{"formula": "4H-SiC(000-1) surface with every top C atom bearing one H, once 1.0 HF/nm² have been adsorbed", "case": "0.98 nm² supercell", "xc": "r²SCAN+rVV10", "remark": "a rebuilt layer, which a real surface needn't reach; from a provisional projection; on the hexagonally stacked one of this polytype's two terraces", "mean ICOHP of the intact back bonds to Si before the modification (surface C bonded to 1 H of the added atoms) [eV]": -7.20, "mean ICOHP of the intact back bonds to Si after the modification (surface C bonded to 1 H of the added atoms) [eV]": -7.36}